HSE06+D3 gives LuAlTe3 (Cmc21) a calculated smallest direct band-gap energy E_g,dir of 1.49 eV, a calculated band gap including spin-orbit coupling of 1.21 eV, a theoretical density of 6.19 g/cm^3 and an energy relative to the most stable decomposition products of 17 meV/atom.
HSE06+D3 predicts that NaLiCdSnS4 (Pc) has a calculated smallest direct band-gap energy E_g,dir of 3.05 eV, a calculated band gap including spin-orbit coupling of 3.04 eV, a theoretical density of 3.43 g/cm^3 and an energy relative to the most stable decomposition products of 46 meV/atom.